First-principles data

[LDA] C15 Laves phase TaV2, Au on the vanadium site, substitution level 1/16: DOS near EF (about ±0.4 eV) = 0.829 states/eV per atom
[r2SCAN] tetragonal Ir2PdGa3 (P4/mmm, tetragonal), (101) facet, film 14.0 angstroms in thickness: mean nearest-neighbour (NN) spacing = 2.559 Å, slab thickness d between the centres of the outermost atoms = 12.78 Å, minimum nearest-neighbour distance = 2.461 Å
[PBEsol] tetragonal Ti5MoCu2 (I4/mmm, tetragonal): DOS near EF (about ±0.4 eV) = 1.300 states/eV per atom
[PBEsol] monoclinic Cd2SnO4 (C2/m, monoclinic): calculated band gap Eg = 0.55 eV
[WC] HfMnPd6 (P4/mmm), Li substituting for Pd (next to 4 Hf and 8 Pd), 1 in 24: DOS near EF (about ±0.4 eV) = 0.641 states/eV per atom, spin polarisation near the Fermi level = 12.46 %, net magnetic moment of the simulation cell (spin only) = 16.9 Bohr magnetons, max. atomic spin moment ms = 4.034 Bohr magnetons
[HSE06+D3] monoclinic Bi2Sb4STe8 (Cm, monoclinic), 2D sheet, 2 layers thick: energy of cleavage = 0.25 J/m2
[LDA] tetragonal Y2O2BrI (P4mm, tetragonal), 2D sheet, 2 layers thick: hole conductivity effective mass (directional harmonic mean) = 0.465 m0
[vdW-DF-cx] IrWO4 (I41md) (remark: doubtful: it includes the strain energy of another functional's geometry): ΔH_mix relative to IrO2 (P42/mnm) and WO2 (P42/mnm) = 29.67 meV/atom
[r2SCAN] monoclinic ScMo5 (C2/m, monoclinic), (100) facet, film 9.6 angstroms in thickness: mean nearest-neighbour (NN) spacing = 2.572 Å, slab thickness d between the centres of the outermost atoms = 8.042 Å, minimum nearest-neighbour distance = 2.276 Å
[PBEsol+DMFT] rhombohedral CrTi2NbN4 (R3m, rhombohedral), neutral interstitial N, periodic cell with 32 atoms: maximum PM-phase persistent d-shell moment = 2.490 Bohr magnetons, maximum instantaneous local moment of a d shell = 2.820 Bohr magnetons
[AM05] rhombohedral ScHfN2 (R-3m, rhombohedral): DOS near EF (about ±0.4 eV) = 0.214 states/eV per atom
[PBEsol] orthorhombic MnNiS4 (Imma, orthorhombic) (remark: not the ground state): bulk modulus B0 = 46 GPa
[rev-vdW-DF2] Pt5PdTe12 (C2/m): mean atomic volume = 26.0 Å3/atom
[LAK] Li2CN2 (I4/mmm) (remark: doubtful: it includes the strain energy of another functional's geometry): E_f = -0.85 eV per atom
[PBEsol+DMFT] tetragonal FeCo2Al3 (P4/mmm, tetragonal), (101) facet, film 10.7 angstroms in thickness: maximum PM-phase persistent d-shell moment = 1.714 Bohr magnetons, maximum instantaneous local moment of a d shell = 2.280 Bohr magnetons, effective mass enhancement = 2.546
[r2SCAN] orthorhombic MgTiAu4 (Cmmm, orthorhombic), (010) facet, film 8.6 angstroms in thickness: workfunction = 4.97 eV
[HSE06] Mn4BrClI10 (Imm2): max. atomic spin moment ms = 4.275 Bohr magnetons
[PBEsol] BaYSe2F (P4/mmm), In substituting for Y, 1 in 8: calculated maximum gap around the Fermi energy = 1.418 eV, calculated gap between the highest occupied and lowest unoccupied levels = 1.418 eV
[MACE-MPA-0 (machine-learned potential)] orthorhombic Sc7Co2Se2 (Imm2, orthorhombic): G_VRH = 38.90 GPa, Hill Young's modulus EH = 100.6 GPa, νH = 0.293, longitudinal acoustic velocity (polycrystalline average) = 5.418 km s⁻¹, vt (polycrystal) = 2.930 km s⁻¹, Debye temperature ΘD from the average sound velocity = 360.6 K
[HSEsol+SOC] hexagonal Y2LuScO6 (P-6m2, hexagonal), (11-20) facet, film 3.6 angstroms in thickness: ionization potential (IP) = 6.34 eV
[HSE06] beta-BaZrF6, (110) facet, film 12.6 angstroms in thickness: ionization potential (IP) = 9.85 eV
[OFR2] monoclinic Cu2CdSnS3Se (Cm, monoclinic), Al on the Sn site, substitution level 1/4 (remark: doubtful: it includes the strain energy of another functional's geometry): substitution energy = -1.54 eV
[SOGGA] tetragonal NiSiP2 (P-4m2, tetragonal), neutral Si vacancy defect, 32 atoms per supercell, pure elements as reference (remark: doubtful: it includes the strain energy of another functional's geometry): formation energy = 2.97 eV
[r2SCAN] tetragonal BaRhGe3 (I4mm, tetragonal), (100) facet, film 11.3 angstroms in thickness: DOS near EF (about ±0.2 eV) = 0.468 states/eV per atom